r2SCAN+rVV10 predicts that the reaction Si-O + CH3OH → Si-OCH3 + H-O of one molecule with one Si-O bond in BPSG with an atomic ratio B:P:Si = 3:2:14 (modeled as Si28B6P4O75) (lowest found in a search over such bonds) (remark: barely checked against measurements; the glass is a bond-switching model; probably about 0.2 eV too low, to judge by coupled cluster on molecules; includes a lasting rearrangement of the glass; a higher saddle may lie on the way) has a transition-state energy (relative to the free gas and the empty glass) of 0.02 eV.

PBEsol (partly with r2SCAN force constants) + T-matrix and Boltzmann transport gives B on Zn's site in zinc-blende ZnTe (charge +1, no free-carrier scattering, 1e20 defects/cm³) (remark: the same calculation in r2SCAN missed its lab check on dopants that give free carriers) a lattice thermal conductivity at 300 K (with only the defect's mass change) of 19.8 W/(m K).

r2SCAN molecular dynamics gives the P PKA in gallium phosphide [F-43m] (bonded to 4 Ga, 144-atom cell at 0 K, kicked about 3° off [100], 52° from pointing at a bonded neighbour, on a line that passes 1.8 Å from the Ga atom 4.2 Å ahead) (remark: not checked against measurements) a threshold displacement energy (for any lasting damage) of 12.5 eV and a threshold displacement energy (for a Frenkel pair, not necessarily of the struck atom) of 12.5 eV.

DFT-PBEsol gives the band of the symmetric Hf-O stretch of O bonded to C and Hf (mixed with the O-C stretch of CH3 bonded to O; one mode per cell) at the reacting site after the step O-Hf(OMe)3* + H2O → O-Hf(OH)(OMe)2* + MeOH (earlier: Hf(OMe)4 monomer binds at O-H and loses OMe as MeOH) on α-cristobalite SiO2(101) surface with 4.9 single silanol groups per nm² (1.6 nm² cell) (remark: such values missed their lab check in r2SCAN+rVV10; the product may have lower forms; less sure, as it couples to atoms that were held) a harmonic wavenumber of 498 cm-1.

HSE06 on r2SCAN geometries gives an In atom (neighbours O at 2.13, 2.13, 2.16, 2.16, 2.29 and 2.43 Å; nearest metal Ga at 3.02 Å; 3.85 Å from the defect) at an O vacancy (charge +1; the missing O was bonded to 2 In and 1 Ga; nearest metals In at 2.0 Å, Ga at 2.0 Å, In at 2.0 Å, In at 3.5 Å and In at 3.9 Å) in amorphous indium-gallium oxide (2:1 In:Ga) (remark: not checked against measurements; a learned potential made the glass; the structure isn't a minimum in HSE06; it may ionize in a larger cell; this method's Ga and In couplings were 30 to 70% too small in two measured radicals; the isotropic part lacks core polarization; this form is never the stable one in HSE06) an isotropic ¹¹⁵In hyperfine coupling of 115 MHz, a principal ¹¹⁵In hyperfine value (smallest in size) of 114 MHz, a principal ¹¹⁵In hyperfine value (middle in size) of 115 MHz and a principal ¹¹⁵In hyperfine value (largest in size) of 116 MHz.

PBEsol + Landauer transport predicts that interstitial F at the Σ5 (310)[001] symmetric tilt grain boundary in θ-CuAl2 (2.2 solute atoms per nm²) (remark: the same calculation in r2SCAN missed its lab check on pure metals' clean boundaries; may include another fault beside the boundary; may not be converged) has a specific resistance added to the clean boundary's of 0.234 fΩ m², a specific resistance of 0.681 fΩ m², a mean electron reflection probability of 39.4 % and a Landauer conductance per area of 0.5788 ×10¹⁵ S/m².

PBE0-D3(BJ)/SMD//B3LYP-D4 gives the aqueous cleavage of the Ge-O bond of Ge(GeH3)2(OH)-OGeH3 (a cluster model of germanium's native oxide) by H2O2 (keeping its O-O bond) (3 further explicit waters, etchant at 1 mol/L, associative path) (remark: this method missed its lab check) a Gibbs energy barrier at 25 °C (largest rise from the reactants or any minimum reached first) of 83.9 kJ/mol and a log10 of the Eyring rate per bond in s⁻¹ (25 °C, 1 mol/L of etchant) of -1.9.

PBE0-D3(BJ) on r2SCAN+rVV10 geometries gives the reaction Al-O + H2 → Al-H + H-O of one molecule with one Al-O bond in LaAlO3 in the amorphous state (at the bond with the lowest transition state found) (remark: barely checked against measurements; a learned potential made the glass; probably about 0.2 eV too low, to judge by coupled cluster on molecules; the search is unsure in glasses with a metal; the molecule may have easier ways to react; the attacked bond doesn't fully break) an activation barrier (from the molecule's lowest state beside the bond) of 0.89 eV.

PBEsol on r2SCAN geometries gives Ta migration by the interstitial mechanism in NbC [Fm-3m] (remark: not checked against measurements; the ideal crystal is unstable in this method) a migration barrier (in all three dimensions) of 0.71 eV, a solution energy at the highest saddle (against bulk Ta) of 10.94 eV, an energy of the true interstitial above the lowest form, where it takes a host atom's site of 0.50 eV and a migration barrier as a true interstitial, never resting on a host atom's site of 0.21 eV.

rev-vdW-DF2 gives the MoBr4* + H* → MoBr3* + HBr* step on the (110) facet of tetragonal-phase MoSi2 with Mo/Si termination (remark: the saddle is only one stage's, and another may be higher; DFT didn't follow the whole path; the saddle is mainly another motion than the bond's breaking) a Mo-Br distance in the transition state (breaking bond) of 2.69 Å, a Br-H distance in the transition state (forming bond) of 1.52 Å, a magnitude of the transition state's imaginary frequency (rigid slab) of 504 cm-1, a net Bader charge on the adsorbate in the transition state of -0.75 e and a zero-point correction to the forward barrier of -0.02 eV.

hybrid DFT (HSE06) gives N on O's site with added H near the interface of amorphous Al2O3 on bixbyite In2O3(001) (2.5 Å into the bixbyite In2O3 from interface 1) (remark: one site in one model; the passivant doesn't stay bonded at the defect; its depth differs with its charge) a net spin moment (charge state +4) of 0.00 μB.

ωB97X-D3(BJ) predicts that the protolytic elimination of HBr from SiBr4 + (CH3)3CNH2 to form SiBr3NHC(CH3)3 in the gas phase has an activation entropy at 298 K and 1 bar (from separated reactants, singlet path) of -180.3 J/(mol K) and a zero-point contribution to the activation enthalpy (from separated reactants, singlet path) of 6.0 kJ/mol.

PBEsol on HSE06 geometries gives a bismuth–silicon defect pair (Bi_Si–Si_i) in c-silicon (charge 0, spin 1/2, about Cs symmetry, nucleus: Si with 4 Si at 2.33 to 2.41 Å, 3.22 Å from the atom with the most spin, mean of 2 alike) a net spin on the atom (in its Voronoi cell) of 0.019 electrons.

HISS predicts that a Ge dangling bond (backed by three Ge) with added Cl near the interface of GeO2 on Ge(001) (1.5 Å into the Ge from interface 2) (remark: one site in one model; the site was built around H, so may be tight; a lower structure may be missing; not checked against measurements) has a binding energy (positive if bound) relative to a free Cl atom (charge 0 before and after) of 2.69 eV, a binding energy (positive if bound) relative to a free Cl atom (Fermi level at the VBM of Ge) of 2.69 eV, a binding energy (positive if bound) relative to a free Cl atom (Fermi level at mid-gap of Ge) of 2.50 eV and a binding energy (positive if bound) relative to a free Cl atom (Fermi level at the CBM of Ge) of 2.04 eV.

r2SCAN + T-matrix and Boltzmann transport gives an arsenic atom occupying an oxygen lattice site (AsO) in baddeleyite-type hafnia (threefold O site, charge +5, As relaxed off the site, like an interstitial beside a vacancy, no free-carrier scattering, 1e20 defects/cm³) (remark: this method missed its lab check on dopants that give free carriers; the defect's scattering is probably a little low; the host's anharmonic force constants fit less well than usual) a mean phonon-defect scattering rate (1.5 THz) of 27 ns⁻¹, a mean phonon-defect scattering rate (2 THz) of 99 ns⁻¹, a mean phonon-defect scattering rate (3 THz) of 140 ns⁻¹, a mean phonon-defect scattering rate (4 THz) of 160 ns⁻¹, a mean phonon-defect scattering rate (6 THz) of 190 ns⁻¹ and a mean phonon-defect scattering rate (8 THz) of 200 ns⁻¹.

DFT (r2SCAN) gives an O atom (bonded to 4 In; 2.93 Å from the defect) at an O vacancy (charge 0; the missing O was bonded to 3 In and 1 Zn; nearest metals In at 2.0 Å, In at 2.1 Å, In at 2.5 Å, Zn at 2.8 Å and In at 3.0 Å) in amorphous indium-zinc oxide (2:1 In:Zn) (remark: not checked against measurements; a learned potential made the glass; it may ionize in a larger cell; with the core hole its sign may differ) an initial-state O 1s binding-energy shift (relative to its element's mean in the defect-free film) of 0.15 eV and an initial-state O 1s binding-energy shift (relative to the same atom without the defect) of 0.32 eV.

hybrid DFT (HSE06) predicts that an iron–oxygen defect pair (FeGa–ON) in hexagonal gallium nitride (charge +1, spin 5/2, about Cs symmetry, nucleus: N with 1 Fe at 1.94 Å and 3 Ga at 1.95 to 1.96 Å, 1.94 Å from the atom with the most spin, mean of 2 alike) has a net p spin on the atom (in its PAW sphere) of 0.116 electrons.

DD-PBE0 on HSE06 geometries gives a technetium atom occupying a titanium lattice site (TcTi) in rutile titanium dioxide (charge +1, spin 1, about C2 symmetry, nucleus: O with 2 Ti at 1.95 to 1.96 Å and 1 Tc at 1.99 Å, 1.99 Å from the atom with the most spin, mean of 2 alike) an isotropic ¹⁷O hyperfine coupling a of -0.75 MHz, an axial ¹⁷O hyperfine coupling b (A∥ = a + 2b) of 3.68 MHz and a net spin on the atom (in its Voronoi cell) of 0.091 electrons.

hybrid DFT (HSE06) gives a regular aluminum–oxygen bond near the interface of Al2O3 on germanium(001) (0.9 Å into the amorphous Al2O3 from interface 1, the upper (001) face of Ge against Al2O3, total charge 0, reaction: Al-O + H2O → Al-OH + H-O) (remark: one path at one site in one model; an end point may not be fully relaxed; the end is hardly a minimum; the climb out of an intermediate well exceeds this barrier; more than one step, with one saddle converged; not checked against measurements) a reverse barrier of 0.00 eV.

r2SCAN-D4//ωB97X-D3(BJ) predicts that the gas-phase ion-pair formation e⁻ + P(NMe2) → P⁻ + NMe2⁺ (rearranged) + e⁻ (remark: not checked against measurements) has a thermochemical threshold energy at 0 K of 7.89 eV.

rev-vdW-DF2 gives Zr-substituted PtSi(011) (Si-terminated, one Si → Zr, site depth 1.9 Å) (axes b < a < c) (remark: this method missed its lab check on pure metals) a substitution energy (Zr taken from solid Zr, Si returned to solid Si) of 0.33 eV and a segregation energy (from the like site 5.1 Å deep, negative if this site is favored) of 0.03 eV.

PBEsol on r2SCAN geometries gives Ni migration by the vacancy mechanism in Nb4N3 [I4/mmm] (on Nb's site, paired with a vacancy of Nb) (remark: not checked against measurements) a solute-vacancy binding energy (positive if they attract) of 0.26 eV.

harmonic transition-state theory on RPBE//rev-vdW-DF2 gives the reaction Rh(CH2CHCHCH2)(Cp)* + O* → Rh(CH2CHCHCH2)* + cyclo[CH(O)CHCHCHCH]* on Rh(100) (remark: only an estimate, as no saddle converged) a log10 of the backward rate constant in s⁻¹ (300 °C, per site at unit coverages) of 2.1.

rev-vdW-DF2 on r2SCAN+rVV10 geometries gives the reaction Sn-O + NH3 → Sn-NH2 + H-O of one molecule with one Sn-O bond in amorphous SnO2 (at the bond with the lowest transition state found) (remark: barely checked against measurements; a learned potential made the glass; probably about 0.2 eV too low, to judge by coupled cluster on molecules; the search is unsure in glasses with a metal; the attacked bond doesn't fully break; includes the molecule's move from another atom, where it may react more easily) an activation barrier (from the molecule's lowest state beside the bond) of 0.50 eV.

RPBE//rev-vdW-DF2 gives an adlayer of acac on Ir(100) (1.86 nm² cell, acac: acetylacetonate) (remark: not checked against measurements) a mean formation energy per adsorbate (4.3 per nm², against CH4(g), H2O(g) and H2(g)) of 7.43 eV.

ωB97M-V/C-PCM//B3LYP-D4 predicts that the breaking of the silicon–germanium bond of SiH2(OH)-GeH3, a cluster mimicking SiGe, by the F⁻ anion with the NH4⁺ cation in water (3 further explicit waters, etchant at 1 mol/L, its parts already together, associative path) (remark: this method missed its lab check; ωB97M-V's barriers for Ge and SiGe are far above those from measured etch rates) has a Gibbs energy barrier at 25 °C (largest rise from the reactants or any minimum reached first) of 39.7 kJ/mol and a log10 of the Eyring rate per bond in s⁻¹ (25 °C, 1 mol/L of preassociated etchant) of 5.8.

HSE06 on r2SCAN+rVV10 geometries gives Mg-Zr codoped zincblende Al0.75Sc0.25N with 2.08% and 2.08% of the cations replaced, respectively (stress-free, one quasi-random Al34Sc12ZrMgN48 cell) (remark: not checked against measurements) an energy relative to the wurtzite phase of 115.0 meV per formula unit.

RPBE//rev-vdW-DF2 predicts that the elementary step CCCHC(C)O* → CHCC* + CCO* over Al/Cu-terminated η2-CuAl(001) with lattice axes ordered b < c < a (remark: the surface itself rearranges; a much lower path may exist) has an activation barrier from the adsorbed reactant of 1.14 eV.

transition-state theory with Eckart tunneling on ωB97M-V//ωB97X-D3(BJ) gives the protolytic elimination of HCl from NbCl3I2 + HI to form NbCl2I3 in the gas phase (remark: this method missed its lab check on rates) a log10 of the reaction probability per collision (100 °C, high-pressure limit) of -9.6, a log10 of the reaction probability per collision (200 °C, high-pressure limit) of -8.5, a log10 of the reaction probability per collision (300 °C, high-pressure limit) of -7.8 and a log10 of the reaction probability per collision (400 °C, high-pressure limit) of -7.2.

DFT-PBEsol gives a periodically ordered alloy containing 1 Mg_Cu per 16 Cu lattice sites in copper [Fm-3m] (neutral Cu15Mg cell of symmetry Im-3m, in tension along [110], other stresses relaxed) a true tensile stress (at 1% tensile strain) of 1.39 GPa, a true tensile stress (at 2.5% tensile strain) of 2.98 GPa, a true tensile stress (at 5% tensile strain) of 4.49 GPa, a true tensile stress (at 6.2% tensile strain) of 4.78 GPa, a true tensile stress (at 6.9% tensile strain) of 4.84 GPa and a true tensile stress (at 7.5% tensile strain) of 4.79 GPa.

hybrid DFT (HSE06) gives P on Be's site in wurtzite BeO [P63mc] (charge +1) (remark: from a small supercell, whose images affect the defect strongly) an on-site force constant of P (softest direction) of 24.1 eV/Å², an on-site force constant of P (intermediate direction) of 29.3 eV/Å² and an on-site force constant of P (stiffest direction) of 34.8 eV/Å².

transition-state theory with Eckart tunneling on ωB97M-V//ωB97X-D3(BJ) predicts that the gas-phase ligand exchange MoO2(acac)2 + BCl3 → MoO2(acac)Cl + BCl2OC(CH3)(CHC(CH3)(O)) (acac: acetylacetonate) (remark: not checked against measurements; part of the path wasn't followed, so the barrier may be higher) has a log10 of the rate constant in cm³ molecule⁻¹ s⁻¹ (100 °C, high-pressure limit) of -18.8, a log10 of the rate constant in cm³ molecule⁻¹ s⁻¹ (200 °C, high-pressure limit) of -18.1, a log10 of the rate constant in cm³ molecule⁻¹ s⁻¹ (300 °C, high-pressure limit) of -17.7 and a log10 of the rate constant in cm³ molecule⁻¹ s⁻¹ (400 °C, high-pressure limit) of -17.3.